Computed values

crystal & symmetry & system & method & remark & result \\
\hline
Pb3 Yb1(111) surface & Pm-3m, no. 221 & slab thickness = 8.3 Å & r²SCAN+SOC & doubtful & DOS within ~0.2 eV of EF 2.376 states/eV per atom \\
Cs2NaScH6 & - & (110) film, about 9 Å thick, with I for the outermost H & r2SCAN & - & DOS within ~0.2 eV of EF 0.392 states/eV per atom \\
La1 P2 Rh2(100) surface & P4/nmm, no. 129 & slab thickness = 6.2 Å & vdW-DF3-opt2 & - & DOS within ~0.2 eV of EF 0.547 states/eV per atom \\
RuIr & P-6m2 & (11-20) surface, 4.1 Å film & HSE12s & - & DOS within ~0.2 eV of EF 1.004 states/eV per atom \\
Cu2 Sc2 Sn1(100) surface & P4/mbm, no. 127 & slab thickness = 7.1 Å & r²SCAN+SOC & doubtful & DOS within ~0.2 eV of EF 0.702 states/eV per atom \\
Co1 Ge1 La1 N1(100) surface & P4/nmm, no. 129 & slab thickness = 7.6 Å & r2SCAN & - & DOS within ~0.2 eV of EF 0.370 states/eV per atom \\
rock-salt gallium(III) phosphide(001) surface & Fm-3m, no. 225 & slab thickness = 12.7 Å & r2SCAN & - & DOS within ~0.2 eV of EF 0.558 states/eV per atom \\
S2 V3 & I4/mmm, no. 139 & 2D slab, thickness of 2 layers & r²SCAN+rVV10 & - & DOS within ~0.2 eV of EF 0.589 states/eV per atom \\
Cu1 Sc3 Si2 Zn3(10-10) surface & P-62m, no. 189 & slab thickness = 16.6 Å & PBEsol & - & DOS within ~0.2 eV of EF 0.440 states/eV per atom \\
RhCu5 & P4/mmm & (110) surface, 5.5 Å film & r²SCAN+rVV10 & doubtful & DOS within ~0.2 eV of EF 0.801 states/eV per atom \\
Mo1 Nb1 S3 Se1 & Pm, no. 6 & 2D slab, thickness of 2 layers & r2SCAN & - & DOS within ~0.2 eV of EF 0.524 states/eV per atom \\
TaRh2 & Cmmm & (010) surface, 17.9 Å film & PBEsol & - & DOS within ~0.2 eV of EF 0.544 states/eV per atom \\
Ag2 Au3 In2(110) surface & C2/m, no. 12 & slab thickness = 7.6 Å & LDA & - & DOS within ~0.2 eV of EF 0.316 states/eV per atom \\
Rh1 Zn1(110) surface & Pm-3m, no. 221 & slab thickness = 14.7 Å & PBEsol & doubtful: the k-mesh, or the interpolation on it, may be too coarse & DOS within ~0.2 eV of EF 0.856 states/eV per atom \\
ScCo2ZnGe2 & P-3m1 & (11-20) surface, 5.9 Å film & PBEsol & - & DOS within ~0.2 eV of EF 0.820 states/eV per atom \\
C3 Ta2 Zr1(010) surface & C2/c, no. 15 & slab thickness = 14.3 Å & r2SCAN & - & DOS within ~0.2 eV of EF 0.295 states/eV per atom \\
Co1 Hf1 Ru1 Sc1 & P4mm, no. 99 & - & r2SCAN & - & DOS within ~0.2 eV of EF 0.340 states/eV per atom; ⟨vF⟩ 5.185 10⁵ m/s; degree of spin polarisation around EF 29.81 %; G_VRH 81.04 GPa; VRH Young's modulus 205.7 GPa; elastic tensor component C11 298.1 GPa \\
As1 Au1 Sr1 & I4_1md, no. 109 & - & PBEsol & - & DOS within ~0.2 eV of EF 0.291 states/eV per atom \\
iridium tetrafluoride & Fdd2, no. 43 & - & PBEsol & - & DOS within ~0.2 eV of EF 0.685 states/eV per atom; degree of spin polarisation around EF -89.80 %; max. atomic spin moment ms 0.505 μB \\
BaMnCoP2 & I-4m2 & - & r2SCAN & - & DOS within ~0.2 eV of EF 0.538 states/eV per atom \\
γ′-Ni3Al & Pm-3m & (311) surface, 6.4 Å film & r2SCAN & - & DOS within ~0.2 eV of EF 0.737 states/eV per atom; degree of spin polarisation around EF -48.94 %; max. atomic spin moment ms 0.570 μB \\
Hf5 Mg1 N6(010) surface & C2/m, no. 12 & slab thickness = 9.5 Å & PBEsol & - & DOS within ~0.2 eV of EF 0.392 states/eV per atom \\
Pt1 Ta5(010) surface & Cmmm, no. 65 & slab thickness = 6.7 Å & r²SCAN+D3(BJ)-ATM & - & DOS within ~0.2 eV of EF 1.146 states/eV per atom \\
NaO3 & Imm2 & (010) surface, 8.1 Å film & PBEsol & - & DOS within ~0.2 eV of EF 0.375 states/eV per atom \\